DFT results

The recoil ejection of O from the surface of bare monoclinic HfO2(-111) (kick along the outward normal to the O atom, which has 2 O-Hf bonds to the surface and is outermost, 1.31 nm² cell at 0 K, one trajectory after a recoil of 10.97 eV) was studied in r²SCAN molecular dynamics, where its magnetic moment within the O's atomic spheres (at 4.82 fs) equals 0.00 μB, its magnetic moment within the O's atomic spheres (at 10.41 fs) equals 0.00 μB, its magnetic moment within the O's atomic spheres (at 16.16 fs) equals 0.63 μB, its magnetic moment within the O's atomic spheres (at 24.59 fs) equals 1.00 μB, its magnetic moment within the O's atomic spheres (at 34.21 fs) equals 1.08 μB and its magnetic moment within the O's atomic spheres (at 44.91 fs) equals 1.16 μB.